Calculated properties

[r2SCAN] Sc2Zn2In (Cmmm): bulk modulus B = 80 GPa